Computed values

crystal  space group  system  theory  result
YRhIn2  Cmcm  +1.6% biaxial (100) strain at constant perpendicular cell length  CHGNet 0.3.0 (machine-learned potential)  energy relative to the unstrained cell 5.005 meV/atom; mean in-plane stress, positive in tension 2.098 GPa
In5Al2P4As3  R3m  +2.4% biaxial strain in the (0001) plane  PET-OMAD-S+D3(BJ) (machine-learned potential)  energy relative to the unstrained cell 11.23 meV/atom; mean in-plane stress, positive in tension 3.038 GPa
MgZn2O3  I-4m2  +2% biaxial strain in the (001) plane, other dimensions held  PBEsol+U  energy relative to the unstrained cell 7.551 meV/atom; mean in-plane stress, positive in tension 5.461 GPa
L12 Ni3Sn  Pm-3m  +3% biaxial strain in the (001) plane, other dimensions held  PET-MAD-S 1.6 (machine-learned potential)  energy relative to the unstrained cell 24.06 meV/atom; mean in-plane stress, positive in tension 9.443 GPa
BaAl2Se2Te2  Cccm  -1% [100] uniaxial strain  PET-OMAD-S (machine-learned potential)  energy relative to the unstrained cell 0.563 meV/atom; uniaxial stress, positive in tension -0.571 GPa
Rb4SSe  P4/mmm  +1% biaxial strain in the (001) plane, other dimensions held  r2SCAN  energy relative to the unstrained cell 0.962 meV/atom; mean in-plane stress, positive in tension 0.366 GPa
ZnSiPSb  Cc  +0.75% biaxial strain in the (001) plane  r2SCAN  energy relative to the unstrained cell 0.898 meV/atom; mean in-plane stress, positive in tension 0.832 GPa
rock-salt SrO  Fm-3m  +2.25% uniaxial strain along [001]  PBEsol  energy relative to the unstrained cell 3.860 meV/atom; uniaxial stress, positive in tension 3.201 GPa
Y2CN2O2  P-3m1  under +2.25% shear between [11-20] and [1-100]  SCAN+rVV10  energy relative to the unstrained cell 1.286 meV/atom; shear stress 1.168 GPa
Tl3VSe4  I-43m  +1.5% biaxial strain in the (111) plane  PET-OMAD-S (machine-learned potential)  energy relative to the unstrained cell 0.068 meV/atom; mean in-plane stress, positive in tension 0.144 GPa
Hg2SeTe  P3m1  +0.75% [1-100] uniaxial strain  PBEsol  energy relative to the unstrained cell 0.158 meV/atom; uniaxial stress, positive in tension 0.239 GPa
Mg3HgS4  Cmmm  under +1.8% shear between [100] and [010]  SevenNet-l3i5 (machine-learned potential)  energy relative to the unstrained cell 0.685 meV/atom; shear stress 0.638 GPa
MgSn4Se5  R-3m  +1% biaxial (0001) strain at constant perpendicular cell length  PET-OMat-S (machine-learned potential)  energy relative to the unstrained cell 1.682 meV/atom; mean in-plane stress, positive in tension 0.992 GPa
Li3NbO4 (trilithium niobate)  I4/mmm  +0.75% biaxial strain parallel to (110)  r2SCAN+D3(BJ)-ATM  energy relative to the unstrained cell 0.773 meV/atom; mean in-plane stress, positive in tension 1.869 GPa
CuZn2GaTe4  I-42m  +1.6% biaxial strain parallel to (100)  PBEsol  energy relative to the unstrained cell 2.929 meV/atom; mean in-plane stress, positive in tension 1.056 GPa
Cd3HgTl4Cl4  I-42m  +2.4% biaxial strain parallel to (001)  r2SCAN  energy relative to the unstrained cell 4.621 meV/atom; mean in-plane stress, positive in tension 1.011 GPa
PdIn  Pm-3m  +2% biaxial strain parallel to (111)  PET-MAD-S 1.6 (machine-learned potential)  energy relative to the unstrained cell 8.584 meV/atom; mean in-plane stress, positive in tension 3.874 GPa
GeSi5  P3m1  -2.25% biaxial (0001) strain at constant perpendicular cell length  GFN1-xTB (tight binding)  energy relative to the unstrained cell 15.54 meV/atom; mean in-plane stress, positive in tension -5.251 GPa
CsCl-type ruthenium monosilicide  Pm-3m  under +2.25% shear between [110] and [001]  PET-OMAD-S (machine-learned potential)  energy relative to the unstrained cell 1.795 meV/atom; shear stress 2.084 GPa
GaNbO4 (gallium orthoniobate)  C2/m  -0.75% biaxial strain parallel to (001)  r2SCAN  energy relative to the unstrained cell 1.614 meV/atom; mean in-plane stress, positive in tension -2.705 GPa
In4NPAs2  P3m1  +3% biaxial strain parallel to (10-10)  HSE06  energy relative to the unstrained cell 16.06 meV/atom; mean in-plane stress, positive in tension 3.463 GPa
AgNCO  P21/m  +2% biaxial strain parallel to (001)  r2SCAN+D3(BJ)  energy relative to the unstrained cell 0.991 meV/atom; mean in-plane stress, positive in tension 0.538 GPa
Cd2HgZn3S6  P3m1  +2% biaxial strain parallel to (10-10)  Stillinger-Weber (force field)  energy relative to the unstrained cell 7.252 meV/atom; mean in-plane stress, positive in tension 2.493 GPa
RuPSe  P21/c  +0.75% biaxial strain parallel to (001)  PBEsol  energy relative to the unstrained cell 2.273 meV/atom; mean in-plane stress, positive in tension 2.987 GPa